First-principles data

an O dangling bond (backed by one Si) near the interface of SiO2 on the polar faces of 4H-SiC (3.3 Å into the amorphous SiO2 from interface 1, the Si face, (0001), of 4H-SiC against SiO2) was studied in r²SCAN (remark: one site in one model; the same calculation in HSE06 missed its lab check), where its ε(0/-1) − E_VBM, 4H-SiC equals 0.59 eV.